Simulation summary

| crystal | case | functional | remark | ¹⁷O NMR quadrupolar coupling parameter C_Q [MHz] |
|---|---|---|---|---|
| amorphous InGaZnO₄ quenched at 3 K/ps | O atom (bonded to 2 Ga and 1 Zn; 3.23 Å from the defect) at an O vacancy (charge +2; the missing O was bonded to 1 In, 1 Ga and 2 Zn; nearest metals Zn at 2.2 Å, In at 2.5 Å, Ga at 2.7 Å, Zn at 3.0 Å and In at 3.5 Å) | LAK on r2SCAN geometries | such values missed their lab check; a learned potential made the glass; includes a lasting rearrangement of the glass | -4.42 |